Computed values

formula  case  theory  remark  result
Al(acac)Cl₂ on the Al/Ni-terminated NiAl(110) surface  acac: acetylacetonate  r2SCAN+rVV10//rev-vdW-DF2  the same calculation in rev-vdW-DF2 missed its lab check  chemisorption or physisorption energy (negative if bound) -1.14 eV; ΔE_form, energy zero set by solid Al and CH₄, H₂O, HCl and H₂ gases 0.42 eV
Hf(NEtMe)4 adsorbed on bare Cu2O(111)  molecularly adsorbed at 0.81 per nm²  RPBE-D3//r2SCAN+rVV10  not checked against measurements  E_slab+ads − E_slab − E_ads,free -3.88 eV
NF₃/hydroxylated bixbyite Y₂O₃(111), bridging OH density 3.1 nm⁻²  molecularly adsorbed at 0.52 per nm²  r2SCAN+rVV10  not checked against measurements; at best metastable, as a reacted form is lower in r2SCAN+rVV10  E_slab+ads − E_slab − E_ads,free -0.45 eV
Cl2 adsorbed on α-cristobalite SiO2(101) with 4.9 Si-CH3 per nm²  coverage 0.61 per nm², intact  rev-vdW-DF2//r2SCAN+rVV10  not checked against measurements; at best metastable, as a reacted form is lower in r2SCAN+rVV10  E_slab+ads − E_slab − E_ads,free -0.24 eV
atomic Cl adsorbed on Si-terminated C49-TiSi2(021) (axes a < c < b)  -  rev-vdW-DF2  this method missed its lab check  chemisorption or physisorption energy (negative if bound) -3.77 eV; formation energy with HCl(g) and H₂(g) as reference states -1.50 eV
HfCl₄/Si(100)-(2×1)-Br (one Br bonded to each dimer atom)  molecularly adsorbed at 0.85 per nm²  ωB97M-V//r2SCAN+rVV10  not checked against measurements  E_slab+ads − E_slab − E_ads,free -0.42 eV
Me2S2 adsorbed on hydroxylated α-Al2O3(0001), with 15.3 bridging OH per nm²  coverage 0.73 per nm², intact  HSE06-D3//r2SCAN+rVV10  not checked against measurements  E_slab+ads − E_slab − E_ads,free -0.68 eV
Zn(C₂H₅)(acac) adsorbed on the Rh(111) surface  acac: acetylacetonate  rev-vdW-DF2  this method missed its lab check  chemisorption or physisorption energy (negative if bound) -2.36 eV; E_form using solid Zn and CH₄, H₂O and H₂ gases as references 4.61 eV
Sn(NMe2)4 adsorbed on bare anatase TiO2(101)  molecularly adsorbed at 0.52 per nm²  r2SCAN+rVV10  not checked against measurements  E_slab+ads − E_slab − E_ads,free -2.50 eV
ZnEt2 adsorbed on bare In0.5Ga0.5As(110)  molecularly adsorbed at 0.51 per nm²  r2SCAN+rVV10  this method missed its lab check; the alloy is an ordered stand-in  E_slab+ads − E_slab − E_ads,free -1.18 eV
Ir(111) with adsorbed MoF₆ and no other surface species or termination layer  molecularly adsorbed at 0.98 per nm²  rev-vdW-DF2  the same calculation in r2SCAN+rVV10 missed its lab check; partly dissociated, with a bond stretched by over 18%  E_slab+ads − E_slab − E_ads,free -0.37 eV
H₂O adsorbate on a bare diamond(100) slab, symmetric (2×1) dimer reconstruction  molecularly adsorbed at 0.99 per nm²  RPA+rSE@PBEsol//r2SCAN+rVV10  this method missed its lab check; at best metastable, as a reacted form is lower in r2SCAN+rVV10  E_slab+ads − E_slab − E_ads,free -0.24 eV